DFT results

At the HISS level, an O dangling bond (backed by one Si) with added CH3 near the interface of SiO2 on Si(001) (4.0 Å into the amorphous SiO2 from interface 1) (remark: one site in one model; shallow levels aren't counted; a lower structure may be missing) shows a stable charge across the gap of Si of 0.00 e.